Computed values

Q: What does r2SCAN+rVV10 give for a 3-atom Rh cluster on monolayer h-BN (lowest flat-lying form)?
A: The shortest Rh-Rh distance within the cluster is 2.42 Å, the shortest distance to a surface N atom is 2.20 Å, the net Bader charge on the cluster is 0.14 e, the net Hirshfeld spin moment on the cluster is 4.8 μB and the adhesion energy against the free cluster frozen in this shape (positive if bound) is 1.65 eV.

Task: estimate the HSE06 on r2SCAN geometries result for an O atom (bonded to 1 In, 1 Ga and 1 Zn at 1.85 to 2.10 Å) in low-density a-InGaZnO4 (ρ = 5.53 g/cm³) (pristine structure from quench run 4) (remark: such values missed their lab check; a learned potential made the glass).
Answer: quadrupole coupling C_Q of ¹⁷O 5.06 MHz

Task: estimate the r2SCAN result for an In atom (bonded to 6 O; to 5 O without the defect; 2.72 Å from the defect) at interstitial H (charge +1; as a hydroxyl; nearest metals Zn at 2.3 Å, In at 2.6 Å, Ga at 2.7 Å, In at 2.7 Å and In at 2.9 Å) in amorphous In-Ga-Zn-O (In:Ga:Zn = 4:1:1) (remark: not checked against measurements; a learned potential made the glass; includes a lasting rearrangement of the glass; without the cell's charged background, about 0.2 eV higher per unit of positive charge; with the core hole its sign may differ).
Answer: initial-state In 1s binding-energy shift (relative to its element's mean in the defect-free film) -0.18 eV and initial-state In 1s binding-energy shift (relative to the same atom without the defect) 0.11 eV

Task: estimate the optB88-vdW//rev-vdW-DF2 result for the reaction Rh(EtCp)(cod)* → Rh(cyclo[CH2CH2CHCHCH2CHCHCH])(EtCp)* + H* on Rh(211) (cod: 1,5-cyclooctadiene) (remark: the same calculation in rev-vdW-DF2 missed its lab check; the barrier may be far too high, as the path may not begin at the reactant's lowest pose).
Answer: activation barrier from the adsorbed reactant 0.83 eV and energy of the transition state relative to the gas-phase reactant -2.34 eV

Q: What does r2SCAN+rVV10 give for wz-AlN:In (25 at.% of cations) with In in unbroken [0001] columns (Al36In12N48 cell at its equilibrium lattice parameters) (remark: this method missed its lab check)?
A: The electromechanical coupling kt² is 5.9 %.

Q: What does PBE0-D3(BJ)/SMD//B3LYP-D4 give for the Si-O hydrolysis step in acidic wet etching of SiO2 (modeled by the Si(OH)2F-OSiH3 cluster) with aqueous H3O⁺ (microsolvated by 4 extra waters, 1 mol/L etchant, associative route) (remark: this method missed its lab check; probably too high, as the hydronium must stay beside the bond)?
A: The Gibbs energy barrier at 25 °C (largest rise from the reactants or any minimum reached first) is 68.7 kJ/mol and the log10 of the Eyring rate per bond in s⁻¹ (25 °C, 1 mol/L of etchant) is 0.8.

Task: estimate the rev-vdW-DF2 result for atomic Cl adsorbed on Pt(111), with a quarter layer of O in fcc hollows (2×2) (coverage 0.94 per nm²) (remark: not checked against measurements).
Answer: adsorption energy (negative if bound) -2.58 eV and adsorption energy (against half a free Cl2 molecule) -1.16 eV

Task: estimate the r2SCAN+rVV10 result for (cyclopentadienyl)tris(dimethylamido)hafnium adsorbed on a full inhibitor layer of pivalic acid (bound by tBuCOOH + OH* → C5H9O2* + H2O; 2.8 per nm²), less one molecule per cell, on amorphous SiO2 surface with an OH density of 4.1 nm⁻² (lateral cell area: 1.45 nm²) (remark: not checked against measurements; one patch of a glass that a learned potential made; the slab has a lower form).
Answer: molecular adsorption energy (negative if bound) -1.01 eV